Simulation summary

Calculations on an (010)-oriented 180° domain boundary in polar orthorhombic HfO2, space group Pca2_1 (tetragonal pattern unchanged across the wall, polar layers staggered by half a cell, nonpolar axes a and b strained by 0% and -1.5%, respectively) with HSE06 on r2SCAN+rVV10 geometries (remark: not checked against measurements) yield a wall energy of 383.3 mJ/m² and a barrier for the whole wall to move one step (with oxygen staying in its cation tetrahedron) of 43.8 mJ/m².

Calculations on an (010)-oriented 180° domain boundary in polar orthorhombic ZrO2, space group Pca2_1 (half-unit-cell shift of the polar layers, tetragonal pattern preserved, +2% biaxial strain transverse to the polar axis) with PBEsol (remark: not checked against measurements) yield a wall energy of 216.3 mJ/m², a barrier for the whole wall to move one step (with oxygen staying in its cation tetrahedron) of 36.2 mJ/m² and a change in polarization across the wall (with oxygen staying in its cation tetrahedron) of 93.1 μC/cm².